{"compound": "Ba3Ti2O7", "space_group": "Imm2", "system": "-3% biaxial strain in the (010) plane", "method": "DFT (r2SCAN)", "longest Ba bond length in the first coordination shell [Å]": 2.841, "lattice strain perpendicular to the (010) planes [%]": 2.331}
{"compound": "Ba2HgAs2", "space_group": "Cmc2_1", "system": "-0.8% biaxial strain in the (001) plane", "method": "hybrid DFT (HSE06)", "longest Ba bond length in the first coordination shell [Å]": 3.477}
{"compound": "Ba2Au2Zn", "space_group": "C2/m", "system": "+1.6% biaxial strain in the (001) plane", "method": "DFT (r2SCAN)", "longest Ba bond length in the first coordination shell [Å]": 3.618, "lattice strain perpendicular to the (001) planes [%]": -1.889}
{"compound": "Ba2Lu2O5", "space_group": "Ima2", "system": "+0.75% biaxial strain in the (100) plane", "method": "DFT (r2SCAN)", "longest Ba bond length in the first coordination shell [Å]": 2.958, "lattice strain perpendicular to the (100) planes [%]": -0.625}